Compound & Case & Method & Remark & Result \\
\hline
non-crystalline HfO₂ carrying 6.7 fluorine atoms per nm² of surface & Cl atom (bonded to Hf of the surface) of reacted HCl (split into Cl (on Hf) and H (on O)), θ = 0.84 nm⁻² & PBEsol ΔSCF on r²SCAN+rVV10 geometries & not checked against measurements; one small patch, and a learned potential made the glass; the surface is metastable, as it has a lower form; other products may be lower & Cl 2p3/2 XPS chemical shift referenced to the Cl atom bonded to H in the free HCl molecule -4.00 eV \\
(2×1)-reconstructed Si(100) surface with each dimer atom capped by one Br & Cl atom (in CH3AlCl; bonded to Al) of reacted AlMe2Cl (split into CH3AlBrCl (with Br from the slab, with no bond to the surface) and CH3 (on Si)), θ = 0.85 nm⁻² & PBEsol ΔSCF on r²SCAN+rVV10 geometries & not checked against measurements; other products may be lower & Cl 2p3/2 core-electron binding-energy shift relative to molecular dimethylaluminium chloride in the gas phase, Cl bound to Al -1.38 eV \\